At the r2SCAN+rVV10 level, initially bare Cu(100), after adsorbing 11.8 O per nm² (1.01 nm² cell) (remark: a rebuilt layer, which a real surface needn't reach; from a provisional projection) shows a mean ICOHP of the intact back bonds to Cu before the modification (surface Cu bonded to 2 O of the added atoms) of -0.93 eV and a mean ICOHP of the intact back bonds to Cu after the modification (surface Cu bonded to 2 O of the added atoms) of -0.64 eV.